| formula | case | theory | remark | change in specific resistance relative to the clean grain boundary [fΩ m²] | Sharvin-corrected specific resistance [fΩ m²] | average reflection probability R [%] | ballistic Landauer conductance per unit area [×10¹⁵ S/m²] |
|---|---|---|---|---|---|---|---|
| W at the Σ3 (112)[1-10] symmetric tilt grain boundary in fcc Ir | substituting for Ir, 2.76 solute atoms per nm² | PBEsol + Landauer transport | the same calculation in r2SCAN missed its lab check on pure metals' clean boundaries; the solute hardly binds there; the solute's site lies off the boundary plane; may not be converged | 0.072 | 0.634 | 56.1 | 0.8842 |
| Ti at the Σ9 (221)[1-10] symmetric tilt grain boundary in bcc W | substituting for W, 1.11 solute atoms per nm² | r²SCAN + Landauer transport | this method missed its lab check on pure metals' clean boundaries; may not be converged | 0.030 | 1.87 | 60.9 | 0.3253 |
| W substituting for Ni at the Σ5 (210)[001] symmetric tilt grain boundary in CsCl-type NiAl | 2.73 solute atoms per nm² | LAK + Landauer transport | the same calculation in r2SCAN missed its lab check on pure metals' clean boundaries; the solute changed the boundary's structure; may not be converged | 0.437 | 1.29 | 56.6 | 0.4396 |
| Mo at the Σ11 (113)[1-10] symmetric tilt grain boundary in fcc Rh | substituting for Rh, 1.19 solute atoms per nm² | r²SCAN + Landauer transport | this method missed its lab check on pure metals' clean boundaries; the solute hardly binds there; the solute's site lies off the boundary plane; may not be converged | 0.040 | 0.234 | 35.6 | 1.521 |
| Mn at the Σ13(510)[001] symmetric tilt GB in bcc Mo | solute in place of Mo, solute density per area 1.32 nm⁻² | r²SCAN + Landauer transport | this method missed its lab check on pure metals' clean boundaries; the functionals differ widely on the added resistance; what a magnetic solute adds depends strongly on the functional; the functionals differ on the solute's moment; may not be converged | 0.041 | 0.629 | 43.7 | 0.6949 |
| F solute at the (112̄2)[11̄00] STGB in hcp Ru | solute in place of Ru, solute density per area 4.23 nm⁻² | r²SCAN + Landauer transport | this method missed its lab check on pure metals' clean boundaries; may not be converged | 0.295 | 0.687 | 53.5 | 0.7795 |
| Mn at the Σ3 (112)[1-10] symmetric tilt grain boundary in fcc Cu | substituting for Cu, 6.39 solute atoms per nm² | LDA + Landauer transport | the same calculation in r2SCAN missed its lab check on pure metals' clean boundaries; what a magnetic solute adds depends strongly on the functional; may not be converged | 0.256 | 0.357 | 28.8 | 0.8046 |
| P_Co at the Σ9 (221)[11̄0] STGB in fluorite-type CoSi₂ | with 2.36 solute atoms per square nanometre | r²SCAN + Landauer transport | this method missed its lab check on pure metals' clean boundaries; the solute hardly binds there; the solute's site lies off the boundary plane; may not be converged | 0.050 | 2.03 | 62.3 | 0.3063 |
| Mg at the Σ5 (310)[001] symmetric tilt grain boundary in fcc Al | solute in place of Al, solute density per area 0.99 nm⁻² | PBEsol + Landauer transport | the same calculation in r2SCAN missed its lab check on pure metals' clean boundaries; may not be converged | 0.027 | 0.344 | 34.3 | 0.9958 |